Simulation summary

## wurtzite gallium nitride in P63mc, No. 186, Sc_Ga-F_i complex, spin magnetic moments of 1 and 0 μB in charge states 0 and -1, respectively
DFT-HSE06 results
remark: one charge is never the lowest (negative U); from an extrapolated curve; such values missed their lab check
relaxation energy (charge 0, from the geometry of charge -1): 1.07 eV
Huang Rhys factor (charge 0, from the geometry of charge -1): 46

## alpha-Al2O3 in R-3c, Li on Al's site, net spin 1 μB at charge +1 and 0 μB at charge 0
HISS results
remark: such values missed their lab check
relaxation energy (charge +1, from the geometry of charge 0): 1.53 eV
Huang Rhys factor (charge +1, from the geometry of charge 0): 22
effective phonon energy (charge +1, along the +1/0 configuration coordinate): 61 meV
relaxation energy (charge 0, from the geometry of charge +1): 1.73 eV
Huang Rhys factor (charge 0, from the geometry of charge +1): 24
effective phonon energy (charge 0, along the +1/0 configuration coordinate): 66 meV

## quartz (silica) in P3221, No. 154, C_Si-H_i complex, spin magnetic moments of 1 and 0 μB in charge states 0 and -1, respectively, metastable in charge state 0
DFT-r2SCAN results
remark: one charge is never the lowest (negative U); such values missed their lab check
relaxation energy (charge 0, from the geometry of charge -1): 2.10 eV
Huang Rhys factor (charge 0, from the geometry of charge -1): 19
effective phonon energy (charge 0, along the 0/-1 configuration coordinate): 108 meV
relaxation energy (charge -1, from the geometry of charge 0): 2.87 eV
Huang Rhys factor (charge -1, from the geometry of charge 0): 30
effective phonon energy (charge -1, along the 0/-1 configuration coordinate): 92 meV

## wurtzite aluminum nitride, Mn_Al, spin magnetic moments of 4 and 5 μB in charge states 0 and -1, respectively
HISS results
remark: such values missed their lab check
relaxation energy (charge 0, from the geometry of charge -1): 0.88 eV
Huang Rhys factor (charge 0, from the geometry of charge -1): 12
effective phonon energy (charge 0, along the 0/-1 configuration coordinate): 68 meV
relaxation energy (charge -1, from the geometry of charge 0): 0.96 eV
Huang Rhys factor (charge -1, from the geometry of charge 0): 14
effective phonon energy (charge -1, along the 0/-1 configuration coordinate): 64 meV

## diamond cubic silicon in Fd-3m, No. 227, S_Si-Te_Si complex, spin magnetic moments of 1 and 0 μB in charge states +1 and 0, respectively
DFT-HSE06 results
remark: depends on the cell's size; such values missed their lab check
relaxation energy (charge +1, from the geometry of charge 0): 0.01 eV
Huang Rhys factor (charge +1, from the geometry of charge 0): 0.53
effective phonon energy (charge +1, along the +1/0 configuration coordinate): 20 meV
relaxation energy (charge 0, from the geometry of charge +1): 0.01 eV
Huang Rhys factor (charge 0, from the geometry of charge +1): 0.51
effective phonon energy (charge 0, along the +1/0 configuration coordinate): 20 meV

## 4H-silicon carbide, B_Si-Mg_Si complex, Si(k) and Si(k) sites, total magnetization 1 μ_B (q = -2) and 0 μ_B (q = -3), metastable structure at q = -3
DFT-HSE06 results
remark: the pair isn't bound at some charges; such values missed their lab check
relaxation energy (charge -2, from the geometry of charge -3): 0.41 eV
Huang Rhys factor (charge -2, from the geometry of charge -3): 5.3
effective phonon energy (charge -2, along the -2/-3 configuration coordinate): 69 meV
relaxation energy (charge -3, from the geometry of charge -2): 0.44 eV
Huang Rhys factor (charge -3, from the geometry of charge -2): 5.4
effective phonon energy (charge -3, along the -2/-3 configuration coordinate): 75 meV

## bixbyite indium oxide, Mo_In-V_In complex, In sites with 6 O ligands, mean bond length 2.19 Å, and 6 O ligands, mean bond length 2.19 Å, net spin moment 0 μB when the charge is +2 and 1 μB when it is +1, metastable geometry at charge +1
DFT-r2SCAN results
remark: one charge is never the lowest (negative U); such values missed their lab check
relaxation energy (charge +2, from the geometry of charge +1): 0.86 eV
Huang Rhys factor (charge +2, from the geometry of charge +1): 21
effective phonon energy (charge +2, along the +2/+1 configuration coordinate): 36 meV
effective phonon energy (charge +1, along the +2/+1 configuration coordinate): 35 meV

## baddeleyite-type hafnium oxide, C_O-V_O complex, O sites with 4 Hf ligands, mean bond length 2.20 Å, and 3 Hf ligands, mean bond length 2.08 Å, net spin moment 1 μB when the charge is +3 and 0 μB when it is +2, metastable geometry at charge +3
DFT-HSE06 results
remark: it has rearranged away from the named sites; one charge is never the lowest (negative U); such values missed their lab check
relaxation energy (charge +3, from the geometry of charge +2): 1.03 eV
Huang Rhys factor (charge +3, from the geometry of charge +2): 36
effective phonon energy (charge +3, along the +3/+2 configuration coordinate): 23 meV
relaxation energy (charge +2, from the geometry of charge +3): 1.04 eV
Huang Rhys factor (charge +2, from the geometry of charge +3): 35
effective phonon energy (charge +2, along the +3/+2 configuration coordinate): 24 meV

## HZO in Pc, No. 7, C_O-H_i complex, O site, CN = 2 Hf + 2 Zr, ⟨d⟩ = 2.19 Å, M = 1 μB (q = -2) and 0 μB (q = -3), metastable geometry for q = -2
DFT-HSE06 results
remark: one charge is never the lowest (negative U); such values missed their lab check
relaxation energy (charge -2, from the geometry of charge -3): 0.95 eV
Huang Rhys factor (charge -2, from the geometry of charge -3): 24
effective phonon energy (charge -2, along the -2/-3 configuration coordinate): 32 meV
relaxation energy (charge -3, from the geometry of charge -2): 0.99 eV
Huang Rhys factor (charge -3, from the geometry of charge -2): 25
effective phonon energy (charge -3, along the -2/-3 configuration coordinate): 33 meV

## boron nitride in F-43m, No. 216, N_B, spin magnetic moments of 1 and 0 μB in charge states +1 and 0, respectively
HISS results
remark: such values missed their lab check
relaxation energy (charge +1, from the geometry of charge 0): 1.06 eV
Huang Rhys factor (charge +1, from the geometry of charge 0): 10
effective phonon energy (charge +1, along the +1/0 configuration coordinate): 96 meV
relaxation energy (charge 0, from the geometry of charge +1): 1.03 eV
Huang Rhys factor (charge 0, from the geometry of charge +1): 12
effective phonon energy (charge 0, along the +1/0 configuration coordinate): 83 meV

## beta-gallium oxide, Hf_Ga-V_Ga complex, Ga sites with 4 O ligands, mean bond length 1.84 Å, and 4 O ligands, mean bond length 1.84 Å, net spin moment 1 μB when the charge is -1 and 0 μB when it is -2, metastable geometry at charge -1
DFT-r2SCAN results
remark: it has rearranged away from the named sites; one charge is never the lowest (negative U); from an extrapolated curve; such values missed their lab check
relaxation energy (charge -1, from the geometry of charge -2): 0.58 eV
Huang Rhys factor (charge -1, from the geometry of charge -2): 14